When Ca6Ag3Si5 (#8) is calculated with DFT (r2SCAN), the G is 34.5 GPa, the Young modulus is 86.4 GPa, the Poisson ratio is 0.25, the ρ is 3.63 g/cm3, the incompressibility K is 57.9 GPa and the universal anisotropy factor A_U is 0.14.

We ran DFT (r2SCAN) on MoRu7 (P-6m2) and found that its G is 196 GPa, its Young modulus is 490 GPa, its Poisson ratio is 0.25, its ρ is 12.1 g/cm3, its incompressibility K is 329 GPa and its universal anisotropy factor A_U is 0.02.

When RbSbF6 (rubidium hexafluoroantimonate) (#148) is calculated with DFT (r2SCAN), the G is 10.1 GPa, the Young modulus is 25.4 GPa, the Poisson ratio is 0.26, the ρ is 4.14 g/cm3, the incompressibility K is 17.5 GPa and the universal anisotropy factor A_U is 1.1.

We ran DFT (r2SCAN) on LiCa3RuO6 (R-3c) and found that its G is 63.6 GPa, its Young modulus is 161 GPa, its Poisson ratio is 0.26, its ρ is 4.11 g/cm3, its incompressibility K is 114 GPa and its universal anisotropy factor A_U is 0.11.

When BaYS2F (#123) is calculated with r²SCAN+rVV10, the G is 39.3 GPa, the Young modulus is 99.1 GPa, the Poisson ratio is 0.26, the ρ is 4.18 g/cm3, the incompressibility K is 69.2 GPa and the universal anisotropy factor A_U is 1.1.

We ran DFT (r2SCAN) on Sr3Ni4Ir2 (C2/m) and found that its G is 33.7 GPa, its Young modulus is 88.1 GPa, its Poisson ratio is 0.31, its ρ is 8.13 g/cm3, its incompressibility K is 72.4 GPa and its universal anisotropy factor A_U is 2.6.

We ran DFT (r2SCAN) on SmRh2Ge2 (I4/mmm) and found that its G is 73.4 GPa, its Young modulus is 188 GPa, its Poisson ratio is 0.28, its ρ is 9.38 g/cm3, its incompressibility K is 141 GPa and its universal anisotropy factor A_U is 0.22.

When Y3Cu2Zn (#123) is calculated with DFT (r2SCAN), the G is 36.0 GPa, the Young modulus is 92.5 GPa, the Poisson ratio is 0.28, the ρ is 5.95 g/cm3, the incompressibility K is 71.6 GPa and the universal anisotropy factor A_U is 0.08.

We ran DFT (r2SCAN) on Y2HfO5 (Pnma) and found that its G is 66.4 GPa, its Young modulus is 170 GPa, its Poisson ratio is 0.28, its ρ is 6.39 g/cm3, its incompressibility K is 130 GPa and its universal anisotropy factor A_U is 0.32.

We ran DFT (r2SCAN) on HfNb2 (#227) and found that its G is 26.2 GPa, its Young modulus is 74.3 GPa, its Poisson ratio is 0.42, its ρ is 10.2 g/cm3, its incompressibility K is 151 GPa and its universal anisotropy factor A_U is 0.00.

When Bi14PdBr16 (#2) is calculated with r²SCAN+rVV10, the G is 6.1 GPa, the Young modulus is 16.6 GPa, the Poisson ratio is 0.35, the ρ is 6.70 g/cm3, the incompressibility K is 18.3 GPa and the universal anisotropy factor A_U is 0.73.

When K2CoS2 (#72) is calculated with r²SCAN+rVV10, the G is 12.8 GPa, the Young modulus is 33.8 GPa, the Poisson ratio is 0.32, the ρ is 2.67 g/cm3, the incompressibility K is 31.6 GPa and the universal anisotropy factor A_U is 1.2.

When half-Heusler NbIrSn is calculated with DFT (r2SCAN), the G is 78.3 GPa, the Young modulus is 206 GPa, the Poisson ratio is 0.32, the ρ is 11.2 g/cm3, the incompressibility K is 187 GPa and the universal anisotropy factor A_U is 0.02.

When Pd8Zn2Al (#12) is calculated with DFT (r2SCAN), the G is 47.9 GPa, the Young modulus is 132 GPa, the Poisson ratio is 0.37, the ρ is 10.5 g/cm3, the incompressibility K is 171 GPa and the universal anisotropy factor A_U is 1.7.

We ran DFT (r2SCAN) on KSn(SO4)F (#2) and found that its G is 11.9 GPa, its Young modulus is 29.8 GPa, its Poisson ratio is 0.25, its ρ is 3.40 g/cm3, its incompressibility K is 18.4 GPa and its universal anisotropy factor A_U is 2.0.

We ran DFT (r2SCAN) on La2Ni3RuSb4 (#115) and found that its G is 43.4 GPa, its Young modulus is 115 GPa, its Poisson ratio is 0.32, its ρ is 8.38 g/cm3, its incompressibility K is 108 GPa and its universal anisotropy factor A_U is 0.14.

We ran r²SCAN+U on CrIrF6 (R-3) and found that its G is 36.2 GPa, its Young modulus is 89.1 GPa, its Poisson ratio is 0.23, its ρ is 6.29 g/cm3, its incompressibility K is 52.9 GPa and its universal anisotropy factor A_U is 3.9.

We ran DFT (r2SCAN) on HfZr4 (Imma) and found that its G is 45.6 GPa, its Young modulus is 119 GPa, its Poisson ratio is 0.30, its ρ is 7.84 g/cm3, its incompressibility K is 98.1 GPa and its universal anisotropy factor A_U is 0.92.

When pyrochlore Y2Ge2O7 (Fd-3m) is calculated with DFT (r2SCAN), the G is 124 GPa, the Young modulus is 312 GPa, the Poisson ratio is 0.26, the ρ is 5.93 g/cm3, the incompressibility K is 216 GPa and the universal anisotropy factor A_U is 0.01.

When CoAl2TeO8 (#65) is calculated with r²SCAN+U, the G is 138 GPa, the Young modulus is 345 GPa, the Poisson ratio is 0.25, the ρ is 5.41 g/cm3, the incompressibility K is 220 GPa and the universal anisotropy factor A_U is 1.2.

We ran DFT (r2SCAN) on VW2Cr (P4/mmm) and found that its G is 120 GPa, its Young modulus is 316 GPa, its Poisson ratio is 0.31, its ρ is 13.9 g/cm3, its incompressibility K is 281 GPa and its universal anisotropy factor A_U is 0.30.

We ran DFT (r2SCAN) on MnFeRuGe (#216) and found that its G is 87.1 GPa, its Young modulus is 221 GPa, its Poisson ratio is 0.27, its ρ is 9.24 g/cm3, its incompressibility K is 161 GPa and its universal anisotropy factor A_U is 1.3.

When BiCoPtO6 (P-31c) is calculated with r²SCAN+U, the G is 84.2 GPa, the Young modulus is 209 GPa, the Poisson ratio is 0.24, the ρ is 9.14 g/cm3, the incompressibility K is 127 GPa and the universal anisotropy factor A_U is 0.64.

We ran DFT (r2SCAN) on YMgPtAg (#216) and found that its G is 18.6 GPa, its Young modulus is 52.3 GPa, its Poisson ratio is 0.41, its ρ is 8.76 g/cm3, its incompressibility K is 94.2 GPa and its universal anisotropy factor A_U is 0.11.